First-principles data

B13Ge2 in R-3m was studied in RPBE, where its density of states N(E) averaged over approximately EF ± 0.4 eV equals 0.136 states/eV per atom.